Simulation summary

crystal & space group & case & method & remark & result \\
\hline
wurtzite AlN & #186 & defect pair of magnesium incorporated on the aluminum sublattice and a nitrogen vacancy (Mg(Al)–V(N)), spin-1/2 center with charge -1, near-Cs symmetry & PBEsol on HSE06 geometries & - & total spin population on the Al atoms 0.66 electrons; total spin population on the Mg atoms 0.06 electrons; total spin population on the N atoms 0.29 electrons \\
normal Si-O bond in the near-interface region of SiO2 on the polar faces of 4H-SiC & - & 1.7 Å into the amorphous SiO2 from interface 1, the Si face, (0001), of 4H-SiC against SiO2, total charge 0, reaction: among the atoms of Si-O + HF, a step that breaks F-H and forms Si-F and O-H & HSE & one path at one site in one model; a more direct path may be much lower; not checked against measurements & E_a,fwd 1.09 eV; back-reaction barrier, E_b,rev 0.19 eV \\
CH3OH adsorbed on Al/Cu-terminated η2-CuAl(001) (axes b < c < a) & - & - & optB88-vdW//rev-vdW-DF2 & the same calculation in rev-vdW-DF2 missed its lab check & E_ad (negative = bound) -1.02 eV; reaction energy to form it from the gases CH4, H2O and H2 0.13 eV \\
atomic N adsorbed on fluorinated α-Al2O3(0001), with 5.1 terminal F and 5.1 bridging F per nm² & - & coverage 0.73 per nm² & HSE06-D3//r2SCAN+rVV10 & not checked against measurements; a bond of the surface opens & energy of adsorption, negative when adsorption is favorable -0.17 eV; adsorption energy relative to ½ N2 4.73 eV \\
wurtzite GaN & - & defect pair of zinc incorporated on the gallium sublattice and a nitrogen vacancy (Zn(Ga)–V(N)), global-minimum configuration found for each charge state & HSE & not checked against measurements & change in defect formation energy at -1.5% volumetric strain under hydrostatic deformation, charge state 0 -28 meV; change in defect formation energy at +1.5% volumetric strain under hydrostatic deformation, charge state 0 12 meV; change in defect formation energy at -2% biaxial strain in the (001) plane for charge state 0 -127 meV; change in defect formation energy at +2% biaxial strain in the (001) plane for charge state 0 4 meV; strain-induced shift in formation energy for the lowest-energy defect orientation, uniaxial stress along [100], -1% strain, q = 0 -16 meV; strain-induced shift in formation energy for the lowest-energy defect orientation, uniaxial stress along [100], +1% strain, q = 0 6 meV \\
amorphous GaZnO_x (Ga/Zn = 1/2) & - & O atom (bonded to 4 Zn; 3.35 Å from the defect) at an O vacancy holding one H (charge +1; as H on metal; the missing O was bonded to 3 Ga; nearest metals Ga at 1.8 Å, Ga at 1.9 Å, Ga at 2.5 Å, Zn at 3.4 Å and Zn at 3.6 Å) & HSE06 on r2SCAN geometries & such values missed their lab check; a learned potential made the glass; includes a lasting rearrangement of the glass; the sign means little, as η is near 1 & ¹⁷O C_Q -1.95 MHz \\
polar Pca2₁ phase of HfO2 with 6.25 cat.% Mg and compensating vacancies on 3.12% of O sites & - & uniform switching with polar-spacer interchange, (111) film, ε_biax = 0%, one quasirandom Hf30Mg2O62 cell & HSE06 on r2SCAN+rVV10 geometries & not checked against measurements; the band's highest image may be no saddle; another path to the same state is lower & barrier height for polarization switching 69.6 meV per formula unit \\
the reaction Al(C2H5)2(dmap)* → Al(C2H5)2* + dmap* on Al-terminated θ-CuAl2(001) & - & dmap: 1-dimethylamino-2-propoxide & harmonic transition-state theory on optB88-vdW//rev-vdW-DF2 & the same calculation in rev-vdW-DF2 missed its lab check on barriers; no saddle, and the path may rise further & log10 k_fwd (s⁻¹) at 200 °C 7.2; log10 k_fwd (s⁻¹) at 300 °C 8.4; log10 k_fwd (s⁻¹) at 400 °C 9.2; log10 of the reverse reaction rate per site in s⁻¹ at unit coverages and 300 °C 10.9; log10 of the fraction of gas-phase collisions with the surface that lead to reaction at 300 °C 0.0 \\
the reaction Si2H6* → SiH3SiH2* + H* on Mo(321) precovered with 7.2 Cl per nm² & - & 1.11 nm² cell & rev-vdW-DF2 & this method missed its lab check on clean surfaces' barriers; the layer rearranges into a higher form than its reference, and a lower one may exist; an adsorbate has partly split; an adsorbed state may be short-lived & E_TS − E(separately adsorbed products) 1.59 eV \\
GaAs & #216 & ordered substitutional alloy with Si occupying 1/8 of the Ga sites, neutral Ga7SiAs8 supercell, space group F-43m, (111)[11-2] shear, all other stress components relaxed & r²SCAN & - & Cauchy shear stress at 42% shear strain 5.71 GPa; Cauchy shear stress at 43.8% shear strain 5.73 GPa; Cauchy shear stress at 44.6% shear strain 5.69 GPa \\
splitting of surface-bound HfNI3 into surface-bound HfI3 and one nitrogen adatom on the hafnium/nitrogen-terminated (100) face of HfN & - & - & harmonic transition-state theory on r2SCAN+rVV10//rev-vdW-DF2 & the same calculation in rev-vdW-DF2 missed its lab check on barriers; further bonds break past the saddle & log10 k_fwd (s⁻¹) at 200 °C -22.2; log10 k_fwd (s⁻¹) at 300 °C -16.2; log10 k_fwd (s⁻¹) at 400 °C -11.9; log10 of the reverse reaction rate per site in s⁻¹ at unit coverages and 300 °C 7.8 \\
Ta4N5 & #87 & neutral nitrogen vacancy (V(N)), minimum over inequivalent N sites, μ_N from pure N & r2SCAN+rVV10 on rescaled r2SCAN geometries & not checked against measurements & defect formation enthalpy ΔH_f 2.97 eV \\
the reactant complex of the gas-phase insertion MoO2Cl2 + GeH2 → MoO2(GeH2Cl)Cl & - & singlet & PBE0-D3(BJ)//ωB97X-D3(BJ) & not checked against measurements & relative enthalpy at 298 K (vs. separated reactants) -96.4 kJ/mol \\
clean InAs(001) beta2(2x4) & - & reaction In(CH3)3(g) → In(CH3)2* + CH3* (dissociative adsorption; In(CH3)2 goes to the As atom and CH3 to the In atom) at a threefold atom at the trench's edge and the dimer atom that it bears (bare In and bare As), 2.96 nm² surface cell & r2SCAN+rVV10 & this method missed its lab check on barriers; no saddle was found; the barrier from the intact adsorbed state is unknown & activation energy relative to the initial point of the path 0.00 eV \\
the reaction Ni(CH2CHCH2)Cp(g) + 3 CH3CH(CH3)OH(g) → Ni(s) + 3 CH3C(CH3)O(g) + 8/3 CH3CHCH2(g) & - & - & rev-vdW-DF2 & this method missed its lab check, putting depositions too far uphill & ZPE-uncorrected reaction energy (electronic energies only) -0.05 eV; reaction free energy at 200 °C with each gas at 1 bar -2.01 eV; reaction free energy at 300 °C with each gas at 1 bar -2.38 eV; reaction free energy at 400 °C with each gas at 1 bar -2.74 eV \\
hydroxylated (-111) surface of monoclinic HfO2 with 2.3 terminal OH/nm² and 2.3 bridging OH/nm² & - & band of the bend of OH bonded to two Hf (one mode per cell) at the reacting site after the step OH* + MeSO3H → O3SMe* + H2O, cell area 1.3 nm² & r2SCAN+rVV10 & such values missed their lab check in r2SCAN+rVV10; the product may have lower forms & harmonic frequency 760 cm⁻¹; harmonic frequency of the deuterated isotopologue (D replacing H) 583 cm⁻¹ \\
the reactant complex of the gas-phase abstraction Zr(N(CH3)2)4 + OH → Zr(CH3NCH2)(N(CH3)2)3 + H2O & - & doublet & PBE0-D3(BJ)//ωB97X-D3(BJ) & not checked against measurements & relative enthalpy at 298 K (vs. separated reactants) -231.1 kJ/mol \\
substitutional Zn on an Hf site near the amorphous HfO2/amorphous InGaZn4O7 interface & - & 5.9 Å from interface 1 into the amorphous HfO2 layer, 6 O neighbours, Fermi level at the valence-band maximum of amorphous InGaZn4O7, elemental references hcp Zn and hcp Hf & r²SCAN & one site in one model; includes a wider rearrangement of the stack; not converged with the cell's size; not checked against measurements & ΔH_f (q = 0) 9.44 eV \\
O vacancy near the interface of amorphous Al2O3 on monolayer WSe2 & - & 3-coordinate site (bonded to Al) in a-Al2O3, 3.8 Å away from interface 2, electron chemical potential at the single-layer WSe2 VBM, O2 molecules as reservoir & r2SCAN+rVV10 & one site in one model; a nearby site is lower; a lower state of another sort isn't counted; not checked against measurements & ΔH_f (q = 0) 6.40 eV \\
N vacancy in the near-interface region of SiO2 on polar-face Al0.25Ga0.75N & - & 5.8 Å inside Al0.25Ga0.75N from its N-polar (000-1) interface with SiO2 (interface 2), bonded to 2 Al and 2 Ga & HSE & one site in one model & net spin polarization N↑ − N↓ in charge state +1 0.00 μB; closest Ga–Ga distance across the vacancy at charge +1 3.03 Å \\
amorphous In-Zn oxide (In:Zn = 1:3) & - & Zn atom (bonded to 4 O; 3.92 Å from the defect) at an O vacancy with one H 2.1 Å away (charge -1; as H on metal; the missing O was bonded to 2 In and 2 Zn; the metals nearest to the vacant site are Zn at 1.7 Å, In at 2.0 Å, Zn at 2.3 Å, In at 2.6 Å and Zn at 2.6 Å) & HSE06 on r2SCAN geometries & such values missed their lab check; a learned potential made the glass; it may ionize in a larger cell; metals trap two of the electrons, and in HSE06 such forms are almost never as stable as charge +1 & C_Q(⁶⁷Zn) -29.8 MHz \\
ordered In0.25Al0.75P & #215 & nickel incorporated on the aluminum sublattice (Ni(Al)), alloy with an ordered atomic arrangement & r²SCAN & - & d_min(Ni–P), q = -2 2.26 Å; Ni off-site displacement, q = -2 0.01 Å \\
SiHCl2 on Si-terminated NiSi2(111) with 1.7 preadsorbed PF3 per nm² & - & surface cell area 1.15 nm² & rev-vdW-DF2 & this method missed its lab check on clean surfaces; an adsorbed state may be short-lived & reaction energy to form it from the gases HCl, SiH4 and H2 -2.56 eV; ΔΔE_ads vs. clean surface (positive = weaker binding) -0.14 eV \\
C2H5* → C2H4* + H* on Rh(100) & - & - & RPBE//rev-vdW-DF2 & not checked against measurements & Δ_rE for separately adsorbed species -0.30 eV \\